Simulation summary

the aqueous cleavage of the Sn-O bond of Sn(OH)2F-OSn(OH)3 (a cluster model of SnO2) by HF with H3O⁺, 3 further explicit waters, etchant at 1 mol/L, its parts already together, a path on which the metal first binds the new group by LC-ωPBE-D3(BJ)/SMD//B3LYP-D4 (remark: this method missed its lab check; includes the metal's uptake of water; the metal may hold too few waters; forms with a further bridge, which can be much lower, were left out) => Gibbs free energy of the reactant complex relative to the separated reactants at 25 °C -100.6 kJ/mol, relative Gibbs energy of intermediate 1 (bond intact, new group other than H2O on the metal center, 25 °C, separated reactants = 0) -159.1 kJ/mol, Gibbs free energy change at 25 °C from the separated reactants to the second intermediate, with the bond intact and a new non-water ligand on the metal center -96.3 kJ/mol, Gibbs free energy change from the isolated reactants to transition state 3 (tin–oxygen bond scission) at 25 °C -93.5 kJ/mol, G(product complex) − G(separated reactants) at 25 °C -139.3 kJ/mol
Ti5Si3 (P63/mcm), Ti vacancy, site of multiplicity 4 and symmetry 3.2 by r2SCAN + dilute-defect thermodynamics (remark: this method missed its lab check on diffusion in compounds; uses lower magnetic states in which it wasn't relaxed) => apparent activation energy of defect formation at 300 °C in the perfectly stoichiometric compound 2.67 eV, apparent defect formation energy at 300 °C, 0.2 at.% excess Si 1.71 eV, apparent defect formation energy at 300 °C, 0.2 at.% excess Ti 3.27 eV
gas-phase dissociative ionization e⁻ + BHMe2 → BHMe⁺ + CH3 + 2 e⁻ by B2GP-PLYP-D3(BJ)//ωB97X-D3(BJ) (remark: not checked against measurements) => thermodynamic threshold (T = 0 K) 11.31 eV
the reaction Ru(dmbd)(CO)3* → Ru(dmbd)(CO)2* + CO* on Ru(10-15), dmbd: 2,3-dimethylbutadiene by r2SCAN+rVV10//rev-vdW-DF2 (remark: the same calculation in rev-vdW-DF2 missed its lab check; it probably has a faster way to split) => barrier height from the adsorbed reactant to the transition state 0.44 eV, E_a,app (from the gas-phase reactant) -4.32 eV